Simulation summary

## CrF4Ga (space group C2/c)
r²SCAN+U results
Bader partial charge averaged over Ga sites: 0.91 e
Bader partial charge averaged over Cr sites: 2.08 e
Bader partial charge averaged over F sites: -0.75 e

## Ag6Au5Zn (space group C2/m)
r2SCAN results
Bader partial charge averaged over Ag sites: 0.12 e
Bader partial charge averaged over Au sites: -0.25 e
Bader partial charge averaged over Zn sites: 0.56 e

## magnesium tantalate (space group P321)
r2SCAN results
Bader partial charge averaged over Mg sites: 1.76 e
Bader partial charge averaged over Ta sites: 3.05 e
Bader partial charge averaged over O sites: -1.31 e

## BaRh3 (space group R-3m)
r2SCAN results
Bader partial charge averaged over Ba sites: 1.16 e
Bader partial charge averaged over Rh sites: -0.39 e

## Sc2MnIn (space group P4/mmm)
r2SCAN results
Bader partial charge averaged over Sc sites: 1.30 e
Bader partial charge averaged over Mn sites: -1.30 e
Bader partial charge averaged over In sites: -1.31 e

## Ba2F7In (space group P21/c)
r2SCAN results
Bader partial charge averaged over Ba sites: 1.74 e
Bader partial charge averaged over In sites: 2.19 e
Bader partial charge averaged over F sites: -0.81 e

## CH6O8P2Pu (space group P21/c)
r²SCAN+rVV10 results
Bader partial charge averaged over Pu sites: 2.68 e
Bader partial charge averaged over H sites: 0.45 e
Bader partial charge averaged over C sites: -1.37 e
Bader partial charge averaged over P sites: 3.69 e
Bader partial charge averaged over O sites: -1.42 e

## BaSn5 (space group Immm)
r2SCAN results
Bader partial charge averaged over Ba sites: 1.22 e
Bader partial charge averaged over Sn sites: -0.24 e

## ZrNCl (space group R-3m)
r²SCAN+rVV10 results
Bader partial charge averaged over Zr sites: 2.38 e
Bader partial charge averaged over N sites: -1.68 e
Bader partial charge averaged over Cl sites: -0.70 e

## Li6NBr3 (space group Ibca)
r2SCAN results
Bader partial charge averaged over Li sites: 0.88 e
Bader partial charge averaged over N sites: -2.48 e
Bader partial charge averaged over Br sites: -0.94 e

## Pd3CuAg2 (space group P-3m1)
r2SCAN results
Bader partial charge averaged over Pd sites: -0.16 e
Bader partial charge averaged over Cu sites: 0.25 e
Bader partial charge averaged over Ag sites: 0.12 e

## Y2HfAlN (space group P4/mmm)
r2SCAN results
Bader partial charge averaged over Y sites: 1.48 e
Bader partial charge averaged over Hf sites: 0.83 e
Bader partial charge averaged over Al sites: -1.71 e
Bader partial charge averaged over N sites: -2.07 e

## RhTa2V3 (space group P63/mmc)
r2SCAN results
Bader partial charge averaged over Ta sites: 0.59 e
Bader partial charge averaged over V sites: 0.26 e
Bader partial charge averaged over Rh sites: -1.96 e

## AgFe2I8Tl (space group C2/m)
r²SCAN+U+rVV10 results
Bader partial charge averaged over Tl sites: 0.64 e
Bader partial charge averaged over Ag sites: 0.42 e
Bader partial charge averaged over Fe sites: 1.13 e
Bader partial charge averaged over I sites: -0.42 e

## Ba3BrH5 (space group Cmcm)
r2SCAN results
Bader partial charge averaged over Ba sites: 1.45 e
Bader partial charge averaged over H sites: -0.71 e
Bader partial charge averaged over Br sites: -0.82 e

## CGaMgSc2 (space group P4/mmm)
r2SCAN results
Bader partial charge averaged over Sc sites: 1.57 e
Bader partial charge averaged over Mg sites: 1.58 e
Bader partial charge averaged over Ga sites: -2.14 e
Bader partial charge averaged over C sites: -2.57 e

## Al2GaMgSr (space group Imm2)
r2SCAN results
Bader partial charge averaged over Sr sites: 1.34 e
Bader partial charge averaged over Mg sites: 1.45 e
Bader partial charge averaged over Ga sites: -2.04 e
Bader partial charge averaged over Al sites: -0.37 e

## PdSeY2 (space group Cmcm)
r2SCAN results
Bader partial charge averaged over Y sites: 1.70 e
Bader partial charge averaged over Pd sites: -1.80 e
Bader partial charge averaged over Se sites: -1.60 e

## ordered NaBr0.8Cl0.2 (space group Immm)
r²SCAN+rVV10 results
Bader partial charge averaged over Na sites: 0.87 e
Bader partial charge averaged over Br sites: -0.87 e
Bader partial charge averaged over Cl sites: -0.89 e

## Br8Ca2NaSc (space group P2/m)
r²SCAN+rVV10 results
Bader partial charge averaged over Na sites: 0.88 e
Bader partial charge averaged over Ca sites: 1.57 e
Bader partial charge averaged over Sc sites: 1.95 e
Bader partial charge averaged over Br sites: -0.75 e

## Al4Ba2Ge3Si (space group P-4m2)
r2SCAN results
Bader partial charge averaged over Ba sites: 1.22 e
Bader partial charge averaged over Al sites: 1.21 e
Bader partial charge averaged over Ge sites: -1.86 e
Bader partial charge averaged over Si sites: -1.72 e

## Ba4SrBi3O12 (space group Im-3m)
r2SCAN results
Bader partial charge averaged over Ba sites: 1.61 e
Bader partial charge averaged over Sr sites: 1.58 e
Bader partial charge averaged over Bi sites: 2.45 e
Bader partial charge averaged over O sites: -1.28 e

## MoScTi2 (space group P4/mmm)
r2SCAN results
Bader partial charge averaged over Sc sites: 1.05 e
Bader partial charge averaged over Ti sites: 0.36 e
Bader partial charge averaged over Mo sites: -1.77 e

## Mn2Pd6Sb (space group C2/m)
r2SCAN results
Bader partial charge averaged over Mn sites: 0.94 e
Bader partial charge averaged over Pd sites: -0.37 e
Bader partial charge averaged over Sb sites: 0.34 e